{"formula": "Ga3 Nb4 V1", "sg": "I4/mcm", "xc": "DFT-r2SCAN", "electrons per atom (filled shells, Ga 4p)": 2.4, "band centre from the Fermi level (filled shells, Ga 4p) [eV]": -2.61}
{"formula": "Ag1 Cd1 F6 Y1", "sg": "P4₂nm", "xc": "r2SCAN + spin-orbit coupling", "valence spin splitting [meV]": 5, "conduction spin splitting [meV]": 0.00}